TbIr4B4 [P42/n]
functional: DFT-r2SCAN
reflectivity at 450 nm: 45 %
reflectivity at 550 nm: 49 %
reflectivity at 633 nm: 47 %
reflectivity at 650 nm: 47 %

orthorhombic Na2LiAlAs2 [Ibam]
functional: r2SCAN shifted to the HSE06 gap
calculated absorption onset energy minus bandgap: 0.31 eV
E_onset (direct absorption, α = 10/μm): 2.89 eV
α_dir(589 nm): 0.00 per μm
maximum theoretical PV efficiency for a 0.5-micrometer-thick absorber (direct absorption only): 13.1 %

orthorhombic CaLaIrGa [Amm2]
functional: DFT-r2SCAN
lightness (L*): 78
colour parameter a*: 2
b* (CIELAB color): 2
CIELAB chroma: 3

orthorhombic Cs2Pt3NpS6 [Fmmm]
functional: r2SCAN+rVV10
average Bader volume of Cs: 36.1 Å3
average Bader volume of Pt: 21.4 Å3
average Bader volume of Np: 18.3 Å3
average Bader volume of S: 25.7 Å3

Ba2GdBiO6 [C2/m]
functional: r2SCAN shifted to the HSE06 gap
principal refractive index at 589 nm (33° from b): 2.10
n(589 nm) at 46° from the a axis: 2.11
RI at 589 nm (along c): 2.12

Ca2Pt4AuGa3 [P-4m2]
functional: DFT-r2SCAN
ΔHf: -0.85 eV per atom

Pd2CuAg [P4/mmm]
functional: DFT-r2SCAN
G: 39.7 GPa
Young's modulus: 110 GPa
Poisson coefficient: 0.38
crystal density: 10.9 g/cm^3
bulk modulus: 153 GPa
elastic anisotropy index Aᵁ: 4.5

cubic K3Pb4Cl12 [Im-3]
functional: r2SCAN+rVV10
ΔHf: -1.60 eV per atom

rhombohedral Rb3LiNp3S8 [R-3m]
functional: DFT-HSE06
calculated energy band gap: 2.29 eV

tetragonal PtIn4 [P4/mmm]
functional: DFT-r2SCAN
ε′(633 nm): -8.7
imaginary part of the dielectric function at 633 nm: 18

trigonal CsKNaSb [P-3m1]
functional: r2SCAN+SOC
spin splitting of the valence band: 0.00 meV
α (VB spin splitting): 0.00 eV Å
conduction-electron spin splitting: 0.00 meV
spin-splitting parameter α of the conduction band: 0.00 eV Å

anti-PbCl2-type Cs2Se
functional: r2SCAN+rVV10
CBM effective mass: 0.31 m₀

tetragonal Ba2Pd4SnGe3 [P-4m2]
functional: DFT-r2SCAN
bulk modulus K: 80 GPa

monoclinic Sr6CaMg2 [C2/m]
functional: DFT-r2SCAN
G: 6.4 GPa
Young's modulus: 16.7 GPa
Poisson coefficient: 0.31
crystal density: 2.44 g/cm^3
bulk modulus: 14.7 GPa
elastic anisotropy index Aᵁ: 4.0

orthorhombic Y6Pt5Cu [Immm]
functional: DFT-r2SCAN
ΔHf: -1.11 eV per atom

Ba2Au3AlGe4 [P-4m2]
functional: DFT-r2SCAN
density of states at the Fermi level: 0.35 per eV per atom

Ba2Pd6SiB [R-3m]
functional: DFT-r2SCAN
average interband dielectric loss factor ε″ over the 800–2500 nm band: 28

monoclinic Tl2ZrW3O12 [C2]
functional: DFT-r2SCAN
CBM effective mass: 2.80 m₀

monoclinic La3Ir2Cu4 [C2/m]
functional: DFT-r2SCAN
density of states at the Fermi level with spin-orbit coupling: 0.47 per eV per atom
cohesive energy including spin-orbit coupling: 4.82 eV per atom

triclinic CsHgHfTe3 [P-1]
functional: r2SCAN+rVV10
energy above the hull (EAH): 9 meV/atom
crystal binding energy relative to isolated atoms: 3.50 eV per atom
crystal density: 6.80 g/cm^3
ΔEf with SOC: -0.884 eV per atom

triclinic SeAtCl [P1]
functional: r2SCAN+rVV10
ΔHf: -0.18 eV per atom

monoclinic Na2Li3CuO4 [C2/m]
functional: r2SCAN shifted to the HSE06 gap
RI at 589 nm (28° from the c axis): 1.68
refractive index nb at 589 nm: 2.12
n(589 nm) at 48° from the a axis: 2.19

tetragonal Ti2WAl [P4/mmm]
functional: DFT-r2SCAN
reflectivity at 450 nm: 53 %
reflectivity at 550 nm: 56 %
reflectivity at 633 nm: 53 %
reflectivity at 650 nm: 53 %

triclinic C14H12CoN8 [P-1]
functional: r2SCAN+rVV10
Co 3d orbital occupancy per atom: 7.3
occupied Co 3d band center relative to the valence band maximum: -2.07 eV
C 2p orbital occupancy per atom: 2.7
occupied C 2p band center relative to the valence band maximum: -5.79 eV
N 2p orbital occupancy per atom: 3.3
occupied N 2p band center relative to the valence band maximum: -5.29 eV

monoclinic RbTlSiSeS2 [C2/m]
functional: r2SCAN+rVV10 shifted to the HSE06 gap
E_onset (direct absorption, α = 1/μm): 3.19 eV
calculated absorption onset energy minus bandgap: 0.34 eV
E_onset (direct absorption, α = 10/μm): 3.54 eV
α_dir(589 nm): 0.00 per μm
maximum theoretical PV efficiency for a 0.5-micrometer-thick absorber (direct absorption only): 2.5 %

monoclinic CaZn11Ga [C2/m]
functional: DFT-r2SCAN
magnitude of the Ga quadrupole coupling constant: 8.69 MHz
maximum gallium nuclear quadrupole resonance (NQR) frequency: 4.48 MHz

tetragonal Ti3Cu4 [I4/mmm]
functional: DFT-r2SCAN
Ti 3d orbital occupancy per atom: 3.0
normalized first moment of the occupied Ti 3d projected density of states about EF: -1.63 eV
Cu 3d orbital occupancy per atom: 9.7
normalized first moment of the occupied Cu 3d projected density of states about EF: -3.54 eV

HfPd2Zn [Fm-3m]
functional: DFT-r2SCAN
N_5d(EF) of Hf in states/(eV·Hf atom): 0.92
N_4d(EF) of Pd in states/(eV·Pd atom): 0.22
N_3d(EF) of Zn in states/(eV·Zn atom): 0.008

orthorhombic ZrGeTe3Se [Cmc21]
functional: r2SCAN+rVV10
second-order elastic constant C11: 94.9 GPa
second-order elastic constant C12: 13.1 GPa
second-order elastic constant C13: 12.7 GPa
second-order elastic constant C22: 28.4 GPa
second-order elastic constant C23: 12.9 GPa
second-order elastic constant C33: 71.6 GPa

monoclinic ZrCrFe [C2/m]
functional: DFT-r2SCAN
magnetic moment at the Zr site: -0.34 Bohr magnetons
magnetic moment at the Fe site: 2.46 Bohr magnetons

Ti2NiN [Cmcm]
functional: DFT-r2SCAN
shortest Ti–N bond length: 2.05 Å
shortest Ni–Ni distance: 2.44 Å

NpB12H12 [P1]
functional: DFT-r2SCAN
average partial charge on neptunium by Bader partitioning: 1.64 e
average partial charge on boron by Bader partitioning: 0.49 e
average partial charge on hydrogen by Bader partitioning: -0.63 e